[PET-OMat-S (machine-learned potential)] tetragonal Al3FeRh2 (1 1 0) (P4/mmm, no. 123), t_film = 8.3 Å: surface formation energy = 1.9 J m⁻²
[EAM (force field)] rhombohedral Ag3Au2 (10-11) (R-3m, no. 166), t_film = 9.9 Å: surface formation energy = 1.1 J m⁻²
[PET-OMAD-S (machine-learned potential)] tetragonal Hf5NbRu4 (1 0 1) (P4/mmm, no. 123), t_film = 12.6 Å: surface formation energy = 2.7 J m⁻²
[DFT (PBEsol)] tetragonal AgMg6Rh (1 0 0) (I4/mmm, no. 139), t_film = 6.8 Å: surface formation energy = 1.0 J m⁻²
[LDA+U] orthorhombic copper(III) oxide (0 1 0) (Fdd2, no. 43), t_film = 11.9 Å (remark: doubtful: it includes the strain energy of another functional's geometry): surface formation energy = 1.7 J m⁻²
[SevenNet-l3i5 (machine-learned potential)] monoclinic Co2Ni6Pd (0 0 1) (C2/m, no. 12), t_film = 7.1 Å: surface formation energy = 2.9 J m⁻²
[WC] TiO2 (Pnma), (001) surface, 18.1 Å film (remark: doubtful: it includes the strain energy of another functional's geometry): surface formation energy = 0.8 J m⁻² [measured: TiO2 (rutile, P42/mnm): mean surface energy 2.2 J/m² (calorimetry)]
[DFT (LDA)] Au8Sn (I4/mmm), (001) surface, 6.1 Å film (remark: doubtful: it includes the strain energy of another functional's geometry): surface formation energy = 1.6 J m⁻²
[hybrid DFT (HSE06)] Au6Ag5Ge (C2/m), (010) surface, 4.3 Å film (remark: doubtful: it includes the strain energy of another functional's geometry): surface formation energy = 1.0 J m⁻²
[hybrid DFT (HSE06)] half-Heusler LuPtSb (1 1 0) (F-43m, no. 216), t_film = 11.4 Å (remark: doubtful: it includes the strain energy of another functional's geometry): surface formation energy = 1.3 J m⁻²
[DFT (r2SCAN)] ScAu (Pm-3m), (110) surface, 9.5 Å film: surface formation energy = 1.2 J m⁻²
[r2SCAN+SOC] triclinic IrNb4Ru5 (0 0 1) (P-1, no. 2), t_film = 12.2 Å: surface formation energy = 2.8 J m⁻²
[hybrid DFT (HSE06)] orthorhombic NbSn (0 0 1) (Cmcm, no. 63), t_film = 4.4 Å (remark: doubtful: it includes the strain energy of another functional's geometry): surface formation energy = 1.7 J m⁻²
[DFT (PBEsol)] tetragonal S5Sn4 (0 0 1) (I4/m, no. 87), t_film = 11.1 Å: surface formation energy = 0.3 J m⁻²
[MACE-MPA-0 (machine-learned potential)] tetragonal Au3Hf2 (1 1 0) (P4/nmm, no. 129), t_film = 9.9 Å: surface formation energy = 1.1 J m⁻²
[MACE-MPA-0 (machine-learned potential)] rhombohedral Au2InMg4 (10-11) (R-3m, no. 166), t_film = 4.0 Å: surface formation energy = 0.7 J m⁻²
[DFT (PBEsol)] β-barium hexafluorozirconate (1 1 0), t_film = 9.5 Å: surface formation energy = 0.3 J m⁻²
[PET-OMAD-S (machine-learned potential)] Zn2InSb2 (P-3m1), (10-11) surface, 13.4 Å film: surface formation energy = 0.3 J m⁻²
[DFT (LDA)] CdSnO3 (Pnma), (100) surface, 8.4 Å film (remark: doubtful: it includes the strain energy of another functional's geometry): surface formation energy = 1.4 J m⁻²
[PET-OMat-S (machine-learned potential)] trigonal IrRu (10-10) (P-3m1, no. 164), t_film = 4.7 Å: surface formation energy = 2.6 J m⁻²
[DFT (PBEsol)] monoclinic Hf2Ni2Zn3 (1 0 0) (C2/m, no. 12), t_film = 12.3 Å: surface formation energy = 2.1 J m⁻²
[PBEsol+D3(BJ)] thortveitite-type calcium pyroarsenate (1 1 0) (C2/m, no. 12), t_film = 11.1 Å (remark: doubtful: it includes the strain energy of another functional's geometry): surface formation energy = 0.8 J m⁻²
[DFT (PBEsol)] tetragonal Ni3RuY4 (1 1 0) (P4/mmm, no. 123), t_film = 11.8 Å: surface formation energy = 1.4 J m⁻²
[PET-MAD-S 1.6 (machine-learned potential)] rhombohedral palladium(II) selenide (11-20) (R3m, no. 160), t_film = 21.2 Å: surface formation energy = 0.4 J m⁻²